First-principles data

With PBEsol, we obtain for a neutral gallium vacancy defect (site 3 of 3) in ordered NbGa1.5Al1.5 (space group P-4m2, #115) (32 atoms per supercell, pure elements as reference) an E_form of 2.33 eV.

Calculations on a neutral Te interstitial in MgCd3Se2Te2 (space group P3m1) (48-atom cell, from the pure elements) with MACE-MPA-0 (machine-learned potential) yield an E_form of 1.06 eV.

With r²SCAN, we obtain for a neutral Ti vacancy (site 6 of 6) in Ti6PtNiSi8 (space group Pm) (32-atom cell, from the pure elements) an E_form of 1.99 eV.

Calculations on the neutral germanium self-interstitial in Rh2CaGe2 (space group I4/mmm, #139) (25 atoms per supercell, pure elements as reference) with LDA (remark: doubtful: it includes the strain energy of another functional's geometry) yield an E_form of 2.98 eV.

With rVV10, we obtain for a neutral tellurium-on-gallium antisite defect (site 4 of 4) in ordered GaTe0.25S0.75 (space group P3m1, #156) (32 atoms per supercell, pure elements as reference) an E_form of 3.23 eV.

With r²SCAN, we obtain for a neutral aluminum vacancy defect (next to 4 Co and 4 Ni) in Al5Ni2PtCo2 (space group P4mm, #99) (40 atoms per supercell, pure elements as reference) (remark: doubtful) an E_form of 3.02 eV.

Calculations on a neutral aluminum-on-arsenic antisite defect in AlIn3AsSb3 (space group C2, #5) (48 atoms per supercell, pure elements as reference) with rev-vdW-DF2 (remark: doubtful: it includes the strain energy of another functional's geometry) yield an E_form of 1.74 eV.

With HSE06, we obtain for a neutral Zr vacancy in ZrTa4C5 (space group I4/mmm) (50-atom cell, from the pure elements) (remark: doubtful: it includes the strain energy of another functional's geometry) an E_form of 6.23 eV.

With PBEsol, we obtain for a neutral platinum vacancy defect (next to 8 Pt and 4 Y) in Pt6HfY (space group P4/mmm, #123) (32 atoms per supercell, pure elements as reference) an E_form of 1.96 eV.

With rVV10, we obtain for a neutral C vacancy (3-fold site) in CoC4N2H8O4 (space group C2/m) (38-atom cell, from the pure elements) an E_form of 4.89 eV.

Calculations on a neutral strontium vacancy defect in SrTeO4 (space group I41/a, #88) (24 atoms per supercell, pure elements as reference) with TM (remark: doubtful: it includes the strain energy of another functional's geometry) yield an E_form of 11.25 eV.

Calculations on a neutral Mn vacancy in NbMnCoGa (space group F-43m) (32-atom cell, from the pure elements) with PBEsol yield an E_form of 0.05 eV.

Calculations on a neutral cadmium-on-lead antisite defect (site 4 of 4) in CdPb4Se2Te3 (space group Cm, #8) (30 atoms per supercell, pure elements as reference) with r2SCAN+SOC (remark: doubtful: it includes the strain energy of another functional's geometry) yield an E_form of 0.01 eV.

Calculations on a neutral F vacancy (site 1 of 3) in CsSnF3 (space group Pnma) (40-atom cell, from the pure elements) with AM05 (remark: doubtful: it includes the strain energy of another functional's geometry) yield an E_form of 5.20 eV.

Calculations on a neutral germanium vacancy defect (next to 4 Si) in SnSi2Ge3 (space group P63mc, #186) (36 atoms per supercell, pure elements as reference) with PBEsol yield an E_form of 2.35 eV.

With PBEsol, we obtain for a neutral Ti-on-Ta antisite (site 1 of 2) in TiTa2NbC3 (space group R3m) (28-atom cell, from the pure elements) an E_form of -0.52 eV.

Calculations on a neutral silicon-on-germanium antisite defect (next to 2 C) in ordered Ge1.5Si2.5C3 (space group Cm, #8) (42 atoms per supercell, pure elements as reference) with PET-MAD-S 1.6 (machine-learned potential) yield an E_form of -0.63 eV.

Calculations on a neutral oxygen vacancy defect in CdSb2O6 (space group P-31m, #162) (27 atoms per supercell, pure elements as reference) with r²SCAN (remark: doubtful: it includes the strain energy of another functional's geometry) yield an E_form of 3.90 eV.

Calculations on a neutral tellurium-on-molybdenum antisite defect (next to 2 S, 3 Se and 1 Te) in Mo4S2Se5Te (space group Pm, #6) (24 atoms per supercell, pure elements as reference) with r2SCAN+D3(BJ) yield an E_form of 5.55 eV.

With mBEEF, we obtain for a neutral molybdenum vacancy defect (site 2 of 2) in Mo2WTaN4 (space group C2, #5) (24 atoms per supercell, pure elements as reference) (remark: doubtful: it includes the strain energy of another functional's geometry) an E_form of -1.67 eV.

With r²SCAN, we obtain for a neutral Sc interstitial in Sc8N5 (space group R-3m) (52-atom cell, Sc-rich) (remark: doubtful) an E_form of 4.84 eV.

With AM05, we obtain for a neutral selenium vacancy defect (site 1 of 6) in Hg3Cd5Se6Te2 (space group P1, #1) (32 atoms per supercell, pure elements as reference) (remark: doubtful: it includes the strain energy of another functional's geometry) an E_form of 1.78 eV.

Calculations on a neutral Ge-on-Se antisite (site 3 of 5) in Ge8SSe7 (space group Cm) (32-atom cell, from the pure elements) with PET-OMAD-S (machine-learned potential) (remark: doubtful: it includes the strain energy of another functional's geometry) yield an E_form of 1.96 eV.

Calculations on a neutral Mn vacancy in BaMnCO3F2 (space group P63/m) (48-atom cell, from the pure elements) with GAM (remark: doubtful: it includes the strain energy of another functional's geometry) yield an E_form of 3.91 eV.